DFT results

compound & space group & case & theory & remark & result \\
\hline
AuSn2Bi & P21/m & - & DFT-PBEsol & - & unit-cell edge length a 4.174 Å; cell parameter along the b axis 8.543 Å; unit-cell edge length c 5.904 Å; D$_{calc}$ 10.72 g cm⁻³; ⟨d$_{NN}$⟩ 2.961 Å; lattice parameter β (conventional cell) 108.7 ° \\
Pd2NiIn & P4/mmm & on the lattice of Pd2AuIn & DFT (r2SCAN) & - & ⟨d$_{NN}$⟩ 2.837 Å; mean distance between the nickel site and the 12 closest atoms 2.866 Å \\
H$_4$FeO$_2$Br$_2$ & C2/m & AFM ↑↓↑↓ & WC & - & highest spin magnetic moment among all atomic sites 3.235 μB; relative energy ΔE (FM start = 0) 2.354 meV per Fe atom \\
CsUF6 & R-3 & - & DFT (r2SCAN) & doubtful & second-order elastic constant C$_{44}$ 2.83 GPa; ν$_H$ 0.293; longitudinal wave velocity of the polycrystalline aggregate 2.104 km s⁻¹; transverse elastic wave velocity in the polycrystal 1.139 km s⁻¹; θ$_D$^el 141.1 K \\
Hg$_4$Cd$_2$S$_5$Se & P3m1 & - & Stillinger-Weber (force field) & - & minimum optical phonon frequency ω$_{min}$ at the Γ point (imaginary modes negative) 29.11 cm⁻¹ \\
TiHf$_3$O$_8$ & P-4m2 & - & DFT (r2SCAN) & - & D$_{calc}$ 9.227 g cm⁻³; ⟨d$_{NN}$⟩ 2.013 Å; unit-cell edge length a 3.521 Å; unit-cell edge length c 10.33 Å; mean distance between the titanium site and the 4 closest atoms 1.979 Å \\
PdCaBN & P4/nmm & under biaxial strain of +1% in the (110) plane & rMS-RPBEl & - & mean atomic volume 14.0 Å³/atom \\
Yb$_4$As$_2$O & I4/mmm & - & DFT-PBEsol & - & mean atomic volume 21.0 Å³/atom \\
Y3ZnGa2 & I4/mmm & - & DFT (r2SCAN) & - & computed electronic band gap 0.00 eV \\
Ga$_7$InTe$_3$Se$_5$ & P3m1 & under biaxial strain of +3% in the (0001) plane & evGW0@r2SCAN & - & computed electronic band gap 0.79 eV \\
Ni$_2$CoAlC & P4/mmm & - & DFT-PBEsol & - & heat of formation -0.24 eV per atom \\
C$_3$H$_9$ClSn & P2$_1$/m & - & PBEsol+D3(BJ) & - & computed electronic band gap 4.69 eV \\